Calculated properties

With r²SCAN on r²SCAN+rVV10 geometries, we obtain for a surface O atom (bonded to 2 H and Hf; donating 2 H bonds to O; 2.9 Å below the adsorbate-free surface's top heavy atom) beside reacted BuPO3H2 (split into C4H10O3P (on Hf) and H (on O)) on OH-terminated amorphous HfO2 (6.7 OH nm⁻²) (coverage 0.42 per nm²) (remark: one small patch, and a learned potential made the glass; other products may be lower) a ground-state Bader charge of O of -1.36 e and a final-state partial charge on O from Bader analysis, including the charge of the core hole of -0.87 e.
Calculations on a surface O atom (bonded to 3 La, and to Al of the adsorbate; 0.3 Å below the adsorbate-free surface's top heavy atom; one of 2 alike) beside the adsorbed product of the step O-H* + O-AlEt2* → (O)2AlEt* + C2H6 (earlier: AlEt3 monomer binds at O-H and loses Et as C2H6) on La2O3(0001) (hexagonal, hydroxylated, 10.0 OH/nm²) (coverage 0.83 per nm²) with r²SCAN on r²SCAN+rVV10 geometries (remark: one of several forms of this termination; the surface is metastable, as it has a lower form; the product may have lower forms) yield a ground-state Bader charge of O of -1.52 e and a peak-to-peak variation of the initial-state oxygen 1s shift among like atoms of 0.11 eV.
With r2SCAN, we obtain for a substitutional S impurity at the O site paired with a substitutional Zn impurity at the Ga site in beta-Ga2O3 [No. 12] (charge -1, on the O site with 3 Ga at 1.84 to 1.94 Å and the Ga site with 4 O at 1.84 to 1.87 Å) an O Bader charge (one atom, 4.4 Å from the defect center) of -1.31 e.
With r²SCAN on r²SCAN+rVV10 geometries, we obtain for an O atom (in C2H3O2; bonded to C, and to Zr of the surface) of reacted acetic acid (split into C2H3O2 (on Zr) and H (on O)) on monoclinic ZrO2(001) hydroxylated to 7.5 bridged OH groups/nm² (coverage 0.93 per nm²) (remark: other products may be lower) a ground-state Bader charge of O of -1.28 e, a final-state partial charge on O from Bader analysis, including the charge of the core hole of -0.74 e and a Bader electrons gained by the adsorbate upon core-hole creation (overestimates the charge transfer) of 0.19.
Calculations on an O atom (in C8H23OSb2Si2; bonded to C and Sb; accepting an H bond from O) of the adsorbed product of the step O-Sb(OEt)2* + Sb(SiMe3)3 → O-Sb(OEt)(Sb(SiMe3)2)* + SiMe3(OEt) (earlier: Sb(OEt)3 binds at O-H and loses OEt as EtOH) on (101) surface of α-cristobalite SiO2 with a single-silanol density of 4.9 nm⁻² (coverage 0.61 per nm²) with r²SCAN on r²SCAN+rVV10 geometries (remark: the product may have lower forms) yield a ground-state Bader charge of O of -1.18 e.
With r2SCAN, we obtain for a substitutional La impurity at the Zr site paired with a substitutional Sr impurity at the Hf site in HfZrO4 [No. 7] (polar orthorhombic phase, Hf and Zr in alternate (001) planes, charge -1, atom: O with 1 O at 1.49 Å, 1 Hf at 2.10 Å, 1 Sr at 2.40 Å, 1 La at 2.53 Å and 1 Zr at 2.56 Å, 2.4 Å from the defect) a ground-state Bader charge of O of -0.76 e and a shift in the QTAIM atomic charge of O from its value in the defect-free crystal of 0.56 e.